Calculated properties

r2SCAN+rVV10 predicts that Nd2NI3 [C2/m] has an in-plane electron effective mass of 1.1 m0, a DOS effective mass m_d* of the conduction band of 1.2 m0, an effective density of states in the conduction band at 300 K of 3.2e+19 per cm³, an E_CB2 − E_CB1 of 1.23 eV, a hole effective mass of 2.1 m0 and an effective mass of holes within the layers of 1.5 m0.

r2SCAN+rVV10 predicts that C8H7BF3K [Pca2_1] has an in-plane electron effective mass of 2.5 m0, a DOS effective mass m_d* of the conduction band of 3.0 m0, an effective density of states in the conduction band at 300 K of 1.3e+20 per cm³, an E_CB2 − E_CB1 of 0.07 eV, a hole effective mass of 30 m0 and an effective mass of holes within the layers of 20 m0.

r2SCAN+U+rVV10 gives Np2VCl8 [C2/m] an in-plane electron effective mass of 30 m0, a DOS effective mass m_d* of the conduction band of 20 m0, an effective density of states in the conduction band at 300 K of 2.2e+21 per cm³, a spacing of the two lowest conduction bands in the spin channel of the CBM of 0.00 eV, an E_CBM(opposite spin) − E_CBM of 0.77 eV and a hole effective mass of 8.3 m0.

r2SCAN+U+rVV10 gives LiMnBr3 [P2_1/m] an in-plane electron effective mass of 1.8 m0, a DOS effective mass m_d* of the conduction band of 4.6 m0, an effective density of states in the conduction band at 300 K of 2.5e+20 per cm³, a spacing of the two lowest conduction bands in the spin channel of the CBM of 0.01 eV, a hole effective mass of 2.4 m0 and an effective mass of holes within the layers of 3.2 m0.

r2SCAN+rVV10 predicts that antimony trisulfide [P2_1/m] has an in-plane electron effective mass of 0.33 m0, a DOS effective mass m_d* of the conduction band of 0.54 m0, an effective density of states in the conduction band at 300 K of 9.9e+18 per cm³, an E_CB2 − E_CB1 of 0.46 eV, a hole effective mass of 0.41 m0 and an effective mass of holes within the layers of 0.30 m0.

r2SCAN+rVV10 predicts that Ir2S2BrCl [Pmm2] has an in-plane electron effective mass of 0.14 m0, a DOS effective mass m_d* of the conduction band of 2.1 m0, an effective density of states in the conduction band at 300 K of 7.8e+19 per cm³, an E_CB2 − E_CB1 of 0.00 eV, a hole effective mass of 0.18 m0 and an effective mass of holes within the layers of 0.13 m0.

r2SCAN+rVV10 predicts that C2H8Li2N10O3 [P-1] has an in-plane electron effective mass of 7.8 m0, a DOS effective mass m_d* of the conduction band of 6.0 m0, an effective density of states in the conduction band at 300 K of 3.7e+20 per cm³, an E_CB2 − E_CB1 of 0.12 eV, a hole effective mass of 17 m0 and an effective mass of holes within the layers of 18 m0.

r2SCAN+U+rVV10 gives MnTa2F12 [P-1] an in-plane electron effective mass of 19 m0, a DOS effective mass m_d* of the conduction band of 9.9 m0, an effective density of states in the conduction band at 300 K of 7.8e+20 per cm³, a spacing of the two lowest conduction bands in the spin channel of the CBM of 0.01 eV, an E_CBM(opposite spin) − E_CBM of 0.04 eV and a m*_DOS,h of 20 m0.

r2SCAN+rVV10 gives Bi2ZnO4 [C2/m] an in-plane electron effective mass of 0.42 m0, a DOS effective mass m_d* of the conduction band of 0.90 m0, an effective density of states in the conduction band at 300 K of 2.1e+19 per cm³, an E_CB2 − E_CB1 of 0.14 eV, a hole effective mass of 1.4 m0 and an effective mass of holes within the layers of 1.0 m0.

r2SCAN+rVV10 predicts that C5H8NO8PSr2 [P-1] has an in-plane electron effective mass of 4.1 m0, a DOS effective mass m_d* of the conduction band of 4.5 m0, an effective density of states in the conduction band at 300 K of 2.4e+20 per cm³, an E_CB2 − E_CB1 of 0.03 eV, a hole effective mass of 19 m0 and an effective mass of holes within the layers of 28 m0.

r2SCAN+rVV10 gives GeTaF7 [P2_1/m] an in-plane electron effective mass of 5.7 m0, a DOS effective mass m_d* of the conduction band of 7.8 m0, an effective density of states in the conduction band at 300 K of 5.5e+20 per cm³, an E_CB2 − E_CB1 of 0.00 eV, a hole effective mass of 6.1 m0 and an effective mass of holes within the layers of 5.7 m0.

r2SCAN+rVV10 predicts that C14H20Cl2N2Na2O7S2 [C2] has an in-plane electron effective mass of 6.0 m0, a DOS effective mass m_d* of the conduction band of 8.0 m0, an effective density of states in the conduction band at 300 K of 5.7e+20 per cm³, an E_CB2 − E_CB1 of 0.06 eV, a m*_DOS,h of 26 m0 and a hole effective density of states (Nv) at 300 K of 3.3e+21 per cm³.